When rhombohedral Cu3NbSeTe3 [R3m, No. 160] is calculated with r2SCAN meta-GGA, the lowest optical-branch frequency at the BZ center (negative for an imaginary mode) is 65.68 cm-1, the direction-averaged optical dielectric constant is 8.476 and the isotropically averaged refractive index n(λ → ∞) is 2.911.

We ran HSE06 hybrid DFT on Mg2PbGePAs3 [P1] (on the lattice of Mg2SnPbPAs3) and found that its lowest optical-branch frequency at the BZ center (negative for an imaginary mode) is 69.33 cm-1.